formula  symmetry  case  method  remark  result  experimental value
MnPd  P6_3/mmc, #194  -  GGA-PBE  not the ground state  DOS within ~0.2 eV of EF 0.666 states/eV per atom; ⟨vF⟩ 4.842 10⁵ m/s; spin polarization ratio near the Fermi energy -47.96 %; maximum spin magnetic moment on a single atom 3.825 μB; Drude ħω_p (rms average over x, y and z) 5.742 eV; in-plane Drude plasma frequency 5.589 eV  MnPd (CuAuI type, P4/mmm): ordered moment = 4.4 μB (for Mn, 298 K, neutron diffraction)
CuGeS5Sb2  P3m1, #156  (0001) in-plane biaxial strain of +0.5%  LDA (VWN)  -  DOS within ~0.2 eV of EF 0.466 states/eV per atom  -